Calculated properties

Ni$_2$Pt [Cmcm] was studied in r2SCAN, where its colour parameter L* equals 86, its a* value equals 2, its CIELAB b* equals 0.00 and its C*$_{ab}$ equals 2.

Within r2SCAN, CuHg(SeO3)2 [P21/c] is found to have an electron effective mass m$_n$* (density of states) of 16 m_e, an effective density of states at the conduction band edge at 300 K of 1.6e+21 per cm³, a splitting between the lowest CB and the next like-spin CB of 0.00 eV, a m$_h$ of 13 m_e, a valence-band density-of-states effective mass of 6.3 m_e and an effective DOS N$_v$ (T = 300 K) of 4e+20 per cm³.

Within r2SCAN+rVV10, C$_{10}$H$_{20}$N$_6$NiO$_8$S$_2$ [P$\bar{1}$] is found to have an electron effective mass m$_n$* (density of states) of 8.9 m_e, an effective density of states at the conduction band edge at 300 K of 6.7e+20 per cm³, an energy of the next conduction band above the lowest one of 1.69 eV, a m$_h$ of 12 m_e, a valence-band density-of-states effective mass of 13 m_e and an effective DOS N$_v$ (T = 300 K) of 1.2e+21 per cm³.

Within r2SCAN shifted to the HSE06 gap, Ba$_2$HgF$_6$ [Immm] is found to have a RI (long-wavelength limit) of 1.58, a high-frequency relative permittivity of 2.51, a real part of the complex refractive index at 589 nm of 1.60, a birefringence in the long-wavelength limit of 0.004, a birefringence at a wavelength of 589 nm of 0.004 and an Abbe number V$_d$ of 56.

MnGaSe$_3$ [Cmc2$_1$] was studied in r2SCAN+rVV10, where its local magnetic moment on Mn equals 3.93 μ_B.

Au2InAl2 [P63/mmc] was studied in r2SCAN, where its gold 5d density of states at the Fermi energy per eV per gold atom equals 0.077, its indium 5s density of states at the Fermi energy per eV per indium atom equals 0.074, its indium 5p density of states at the Fermi energy per eV per indium atom equals 0.40 and its aluminum 3p density of states at the Fermi energy per eV per aluminum atom equals 0.38.

LaNiCN [P4/nmm] was studied in r2SCAN, where its electric field gradient V$_{zz}$ at La equals 0.12 ×10²¹ V/m², its (V$_{xx}$ − V$_{yy}$)/V$_{zz}$ at the La site equals 0.00, its absolute value of eQV_zz/h at the lanthanum nucleus equals 0.579 MHz, its highest NQR transition frequency for La equals 0.124 MHz, its electric field gradient V$_{zz}$ at Ni equals -2.47 ×10²¹ V/m² and its (V$_{xx}$ − V$_{yy}$)/V$_{zz}$ at the Ni site equals 0.00.

Within r2SCAN+rVV10, C$_{15}$H$_{12}$Br$_2$N$_2$O$_3$ [Cc] is found to have a mean Bader charge on carbon atoms of 0.24 e, a mean Bader charge on hydrogen atoms of 0.16 e, a mean Bader charge on oxygen atoms of -1.21 e, a mean Bader charge on nitrogen atoms of -0.84 e and a mean Bader charge on bromine atoms of -0.08 e.

Within r2SCAN+rVV10 shifted to the HSE06 gap, Rb$_3$La$_3$PaS$_8$ [R$\bar{3}$m] is found to have a calculated absorption onset relative to the band gap of 0.21 eV, a photon energy at which the direct absorption coefficient reaches 10 μm⁻¹ of 4.62 eV, a direct absorption coefficient at 589 nm of 1.4 per μm and an ideal solar cell efficiency η (thickness L = 0.5 μm, direct absorption) of 14.7 %.

Within HSE06, LuMoO$_4$ [C2/c] is found to have a calculated direct band gap of 1.59 eV.

MgRuRhSi [F$\bar{4}$3m] was studied in r2SCAN, where its optical dielectric constant (real part, 633 nm) equals 4.9 and its optical dielectric constant (imaginary part, 633 nm) equals 12.

The 237Np Mössbauer spectrum of LiLaNpO5 [C2/c] was studied in r2SCAN, where its Np Mössbauer isomer shift with respect to NpAl$_2$ equals -63 mm/s.

Within r2SCAN, YZrRh$_2$ [P4/mmm] is found to have an yttrium 4d density of states at the Fermi energy per eV per yttrium atom of 0.59, a zirconium 4d density of states at the Fermi energy per eV per zirconium atom of 0.69 and a rhodium 4d density of states at the Fermi energy per eV per rhodium atom of 0.54.

Within HSE06, C$_{13}$H$_{11}$Cl$_2$N [P$\bar{1}$] is found to have a calculated direct band gap of 3.86 eV and a calculated band gap with SOC of 3.83 eV.

Pr$_3$ReO$_7$ [Cmcm] was studied in r2SCAN, where its praseodymium 5d occupation number per atom equals 1.2, its normalized first moment of the occupied Pr 5d projected density of states about the VBM equals -4.34 eV, its rhenium 5d occupation number per atom equals 4.3, its normalized first moment of the occupied Re 5d projected density of states about the VBM equals -4.71 eV, its oxygen 2p occupation number per atom equals 4.9 and its normalized first moment of the occupied O 2p projected density of states about the VBM equals -4.01 eV.

Within r2SCAN, Sc3Rh2 [P4/mmm] is found to have a free-carrier plasma frequency of 3.11 eV, an rms Fermi velocity ⟨v_F²⟩^(1/2) of 3.93 ×10⁵ m/s, a product of electrical resistivity ρ and carrier mean free path λ of 21.9 ×10⁻¹⁶ Ω m², a lowest Drude plasma frequency of 2.54 eV, a max. plasma freq. of 3.36 eV and a figure of merit ρλ along the optimal transport axis of 19.3 ×10⁻¹⁶ Ω m².

Ru3Sn2S2 [R-3m] was studied in HSE06, where its max abs(m) in Ru atomic spheres equals 0.53 μ_B.

Within r2SCAN, Ru-99 Moessbauer spectrometry of Nb$_5$Ru$_6$Ga [C2/m] is found to have an average isomer shift relative to Ru metal of -0.09 mm/s.

NaAgInBr$_6$ [P312] was studied in r2SCAN+rVV10, where its volume equals 28.9 Å^3/atom.

Within r2SCAN, La$_2$BiRhO$_6$ [P2$_1$/c] is found to have an absolute value of eQV_zz/h at the bismuth nucleus of 66.5 MHz, a highest NQR transition frequency for Bi of 10.2 MHz, an electric field gradient V$_{zz}$ at Rh of 1.62 ×10²¹ V/m² and a (V$_{xx}$ − V$_{yy}$)/V$_{zz}$ at the Rh site of 0.89.

Within r2SCAN, tetragonal YMn₂Ga₂C [P4/mmm] is found to have a mean imaginary part of the interband dielectric function from 800 to 2500 nm of 29.

Within r2SCAN + spin-orbit coupling, Li$_3$Tl$_3$HgBr$_8$ [R$\bar{3}$m] is found to have a spin splitting of the valence band of 0.00 meV, a spin-splitting parameter α of the valence band of 0.00 eV Å, a conduction-band spin splitting of 0.00 meV and a coefficient α of the linear-in-k spin splitting in the conduction band of 0.00 eV Å.

Within r2SCAN, Ba$_2$Ni [P4$_2$/mnm] is found to have an electric field gradient V$_{zz}$ at Ba of 2.53 ×10²¹ V/m², a (V$_{xx}$ − V$_{yy}$)/V$_{zz}$ at the Ba site of 0.20, an absolute value of eQV_zz/h at the barium nucleus of 14.4 MHz, a highest NQR transition frequency for Ba of 7.26 MHz, an electric field gradient V$_{zz}$ at Ni of -1.06 ×10²¹ V/m² and a (V$_{xx}$ − V$_{yy}$)/V$_{zz}$ at the Ni site of 0.55.

Within r2SCAN, Hf3Cu4Sn2 [P-62m] is found to have a hafnium 5d density of states at the Fermi energy per eV per hafnium atom of 0.71, a copper 3d density of states at the Fermi energy per eV per copper atom of 0.098, a tin 5s density of states at the Fermi energy per eV per tin atom of 0.010 and a tin 5p density of states at the Fermi energy per eV per tin atom of 0.11.